Simulation summary

tantalum disilicide (P6₂22), Ag on the Ta site by DFT-r2SCAN (remark: not checked against measurements) => solution energy of Ag relative to bulk Ag and bulk Ta 4.17 eV
gas-phase ion-pair formation e⁻ + SiH2(NCMe) → SiH(NCMe)⁺ + H⁻ + e⁻, NCMe: acetonitrile by CCSD(T)//ωB97X-D3(BJ) (remark: not checked against measurements) => Eth (thermochemical, 0 K) 8.61 eV
Cl substituting for Al at the coincidence interface of Al3Sc(111) with two sheets of graphene, one solute atom per 0.87 nm², matched at 3:16 surface cells, rotated by 30°, graphene strained by 1.8% and 1.8% by rev-vdW-DF2 (remark: not checked against measurements; an idealized interface, with no sites tried inside the graphene; the solute relaxes over 1 Å off that site) => segregation energy at the most stable site, relative to a substitutional site in bulk Al₃Sc (negative = favorable segregation) -2.14 eV
RuAl(110)/WC-type TaN(0001) CSL heterointerface (Ta-terminated TaN) with interstitial O, most stable interstitial site, one solute atom per 1.51 nm², matched at 6:10 surface cells, rotated by 24.7°, TaN strained by 1.6% and -0.5% by DFT-r2SCAN (remark: not checked against measurements; an idealized interface, with no sites tried inside the TaN) => ΔE_seg (bulk interstitial reference in RuAl, negative = segregation favored) -1.70 eV
gaseous butylphosphonic acid (BuPO3H2), P atom (bonded to 3 O and C), isolated molecule by r2SCAN ΔSCF on r2SCAN+rVV10 geometries => P 2p3/2 core-electron binding energy (CEBE) relative to vacuum after calibration to a single measured line 139.25 eV, P 2p3/2 CLS relative to P coordinated to 3 H in an isolated PH₃ molecule 2.21 eV, P 2p3/2 initial-state shift vs. P bound to 3 H in PH₃(g) 2.40 eV, final-state contribution to the P 2p3/2 core-level shift relative to P bonded to 3 H in gas-phase PH₃ -0.19 eV
two-atom system of uncharged P and Ti in free space, lowest electronic state found, spin-unrestricted by scalar-relativistic PBE0 (remark: unlike r2SCAN's) => net unpaired electron count at an internuclear distance of 1.5 Å 1
V_O near the SiO₂/Si₃N₄ interface, 0.4 Å into the amorphous Si3N4 from interface 2, at a site bonded to 2 Si by DFT-HSE06 (remark: one site in one model; a metastable level; the glass itself may hold the carrier; this method missed its lab check) => E − EV of amorphous Si₃N₄ for the vertical +1 → 0 transition 2.04 eV, relaxation energy after the vertical transition from charge +1 to 0 1.97 eV, offset ΔQ of the potential energy minima in the configuration coordinate diagram, +1/0 4.3 amu^½ Å
a-HfO₂ (6.7 OH/nm²), reaction C5H13O2Si* + H2 → C5H14O2Si + H* at a full inhibitor layer of trimethoxy(propyl)silane (bound by Si(nPr)(OMe)3 + H* → SiC5H13O2* + CH4O; 2.5 per nm²), 1.19 nm² cell, gas at 10 Pa by transition-state theory on r2SCAN+rVV10 (remark: this method missed its lab check on layers' densities and losses; a higher saddle may lie on the way; one patch of a glass that a learned potential made; the reference surface relaxed to a lower form) => Arrhenius activation energy of the reaction from the adsorbed state at 250 °C 1.91 eV, log10 of the pre-exponential factor for the reaction from the adsorbed state in s⁻¹ at 250 °C 8.3, decadic logarithm of the rate coefficient in s⁻¹ for reaction out of the adsorbed state at 250 °C -10.1, log10 of the rate constant of the reverse reaction in s⁻¹ at 250 °C 10.4, log10 of the reaction probability per surface collision at 250 °C -22.1